First-principles data

CsAlTe2 (C2/c), (110) surface by r2SCAN+rVV10 → surface energy per unit area 0.34 J/m2
YPd₂B₂C (I4/mmm), (101) surface by r²SCAN → surface energy per unit area 1.64 J/m2
TaNi₂B₂ (I4/mmm), (114) surface by r²SCAN → surface energy per unit area 3.07 J/m2
tetragonal SrTiO₃, (110) surface by r2SCAN+rVV10 → surface energy per unit area 1.64 J/m2
ordered Ag₃Sn₁.₅Ge₁.₅Si₂P₆ (Cm), (100) surface by r2SCAN+rVV10 (remark: may be polar) → surface energy per unit area 1.04 J/m2
Ga7BN8 (Cm), (023) surface by r²SCAN → surface energy per unit area 1.70 J/m2
C1b MnAuSn, (100) surface by r²SCAN → surface energy per unit area 1.04 J/m2
t-Fe₃B (I-4), (321) surface by r²SCAN → surface energy per unit area 2.60 J/m2
Ba₂Pb₃O₈ (C2/m), (31-1) surface by r²SCAN → surface energy per unit area 0.61 J/m2
Cs₂TiMo₃O₁₂ (P1), (010) surface by r²SCAN → surface energy per unit area 0.12 J/m2
Mg₄B₆O₁₂S (I-43m), (411) surface by r²SCAN (remark: may be polar) → surface energy per unit area 1.36 J/m2
BiRuTe (P2₁/c), (010) surface by r2SCAN+rVV10 → surface energy per unit area 1.15 J/m2